Calculated properties

[r2SCAN] CdZn3S4 [R3m, rhombohedral]: volumetric mass density = 4.333 g/cm³, mean NN distance = 2.352 angstrom, a = 3.882 angstrom, unit cell dimension c = 38.47 angstrom, ⟨d⟩ from the S site to its 4 NNs = 2.389 angstrom
[r2SCAN] LuWN3 [P21/m, monoclinic]: volumetric mass density = 8.988 g/cm³, mean NN distance = 1.959 angstrom, a = 5.653 angstrom, b = 3.472 angstrom, unit cell dimension c = 7.752 angstrom, conventional-cell β = 103.3 deg